DFT results

We ran DD-RSH-CAM on wurtzite cadmium selenide (space group P6_3mc, no. 186) and found that its calculated E_g (direct) is 1.691 eV. In experiments on it, the band gap is 1.7 eV (bulk).